Computed values

Within HISS, ordered Ta0.5Nb0.5Au4 [Cmmm] is found to have an average DOS within approximately ±0.4 eV of the Fermi level of 0.346 states/eV per atom.
CaLaS2 [R-3m] (using the CaYS2 cell parameters) was studied in OFR2, where its average DOS within approximately ±0.2 eV of the Fermi level equals 0.346 states/eV per atom and its Fermi-surface average of vF equals 6.156 10⁵ m/s.
Within PET-OMAD-S (machine-learned potential), Au3AgCu2 [P4/mmm] is found to have a shear modulus (VRH average) of 37.20 GPa, a VRH-averaged elastic modulus E of 102.9 GPa, an elastic stiffness coefficient c11 of 196.7 GPa, an elastic stiffness coefficient c12 of 114.9 GPa, an elastic stiffness coefficient c13 of 132.6 GPa and an elastic stiffness coefficient c33 of 164.7 GPa.
Within MACE-MPA-0 (machine-learned potential), Sc6Sn2O [P-3m1] is found to have an elastic stiffness coefficient c44 of 43.19 GPa, a Voigt-Reuss-Hill Poisson ratio ν_VRH of 0.259, a longitudinal wave velocity of the polycrystalline aggregate of 5.336 km/s, an aggregate shear-wave velocity VS of 3.045 km/s and a Debye temperature derived from elastic moduli of 370.8 K.
Ta2Se [P4/nmm] was studied in optB88-vdW (remark: without LO-TO splitting), where its maximum zone-center phonon frequency (no LO-TO splitting) equals 204 cm-1.
Within optB88-vdW, TaW2MoP4 [Pmm2] is found to have a calculated band gap Eg of 0.00 eV.
LaAuMgSb2 [P3m1] was studied in hybrid DFT (HSE06) (remark: doubtful: the gap is so narrow that the bands may be inverted), where its CBM effective mass equals 0.47 m₀.
Al3PSb2 [P3m1] was studied in DFT (r2SCAN) (remark: without LO-TO splitting), where its maximum zone-center phonon frequency (no LO-TO splitting) equals 438 cm-1.
Hf2TiCN2 [I4/mmm] (using the Hf2ZrCN2 cell parameters) was studied in DFT (r2SCAN), where its average DOS within approximately ±0.2 eV of the Fermi level equals 0.292 states/eV per atom, its Drude plasma energy ħω_p averaged over directions equals 5.814 eV, its basal-plane Drude plasma energy ħω_p equals 6.707 eV, its ωp ∥ c equals 3.381 eV, its direction-averaged resistivity scaling figure of merit (ρ0λ) equals 11.02 10⁻¹⁶ Ω m² and its ρ0λ within the basal plane equals 8.645 10⁻¹⁶ Ω m².
CsNaOsO4 [I-4] was studied in DFT (r2SCAN), where its static relative permittivity equals 4.4.
Al5N2P2As [Imm2] was studied in DFT (LDA) (remark: doubtful: it includes the strain energy of another functional's geometry), where its enthalpy of formation equals -0.78 eV atom⁻¹.
CaCu4In [F-43m] was studied in HSE03, where its calculated band gap Eg equals 0.00 eV.
Within DFT (r2SCAN), ZrNbSiC [P6_3mc] is found to have an ab-plane electron-phonon resistivity at 300 K of 34.89 μΩ-cm, a c-axis ρe-ph at 300 K of 31.65 μΩ-cm, an EPC constant λ of 0.683 and an electron mean free path at 300 K of 3.881 nm.
Sc6O [P-31m] was studied in hybrid DFT (HSE06) (remark: without LO-TO splitting), where its maximum zone-center phonon frequency (no LO-TO splitting) equals 340 cm-1.
Within DFT-PBEsol, Zn6SeSTe4 [I222] ((010) biaxial strain, ε = -2.4%) (remark: without LO-TO splitting) is found to have a maximum zone-center phonon frequency (no LO-TO splitting) of 288 cm-1.
K2BaS2 [I4/mmm] was studied in DFT-PBEsol (remark: doubtful: the cell is unstable against strain in DFT), where its elastic stiffness coefficient c11 equals 58.38 GPa, its elastic stiffness coefficient c12 equals 11.96 GPa, its elastic stiffness coefficient c13 equals 11.41 GPa, its elastic stiffness coefficient c33 equals 81.61 GPa and its elastic stiffness coefficient c44 equals -15.44 GPa.
HfPb2 [P21/m] was studied in OFR2, where its average DOS within approximately ±0.4 eV of the Fermi level equals 0.443 states/eV per atom.
Within r2SCAN+rVV10, WPt [Amm2] (remark: doubtful: it includes the strain energy of another functional's geometry) is found to have an enthalpy of formation of -0.18 eV atom⁻¹.
Within hybrid DFT (HSE06), Mn4Pd3Ni [P4/mmm] is found to have an average DOS within approximately ±0.2 eV of the Fermi level of 0.225 states/eV per atom, a DOS spin polarization near EF of -5.15 % and a highest spin magnetic moment among all atomic sites of 4.447 μB.
Within optB88-vdW, HgSnN2 [I-42d] is found to have a B0 of 104 GPa.
Within r2SCAN+SOC, CaLaIrCu [P3m1] is found to have a volume per atom of 24.4 A^3/atom.
Within hybrid DFT (HSE06), Hf4PdCu [P4/mmm] is found to have a volume per atom of 19.2 A^3/atom.
MoPd4 [R-3m] was studied in hybrid DFT (HSE06), where its enthalpy of formation equals -0.04 eV atom⁻¹.
SrYAl4 [I-4m2] was studied in WC, where its volume per atom equals 24.2 A^3/atom.